Computed values

[LDA (VWN)] 3R-TaS2, R3m configuration 1 prior to optimization (remark: doubtful: it includes the strain energy of another functional's geometry): E − E_2H = 5.33 meV per atom
[r²SCAN] Sn3Si7 (R3m), -0.8% biaxial strain in the (0001) plane: lowest ω_opt(Γ) (< 0 if imaginary) = 47.38 cm-1
[GGA-PBEsol] RuRh2Co2 (I4/mmm): theoretical bandgap = 0.00 eV
[GGA-PBEsol] Sc2In2AlN5 (No. 107) (remark: doubtful: it includes the strain energy of another functional's geometry): formation energy from the elements = -0.95 eV atom⁻¹
[GGA-PBE] NdGeSi (No. 74), ε_biax = -3% in the (001) plane: cell volume per atom = 21.3 Å³ per atom
[GGA-PBEsol] K3NaS2O8 (P-3m1), +1.2% biaxial strain in the (10-10) plane (remark: doubtful): directional harmonic mean hole mass ⟨1/m_h*⟩⁻¹ = 4.807 mₑ
[revTPSS] Mn2SeTe (P2/m): maximum atom-resolved spin moment = 4.228 μB
[r²SCAN] HgSnCO (No. 160), under +1.8% shear between [1-100] and [0001]: strain energy E_s = 0.663 meV per atom, shear stress σ_s = 0.698 GPa